We ran DFT (r2SCAN) on interstitial F in amorphous In-Ga-Zn-O with an In:Ga:Zn atomic ratio of 5:1:3 (remark: a learned potential made the glass; not checked against measurements; a lower hop is often missed; one hop doesn't show how mobile it is) and found that its standard deviation over sites of the lowest single-hop barrier for F migration, charge -1 is 0.31 eV.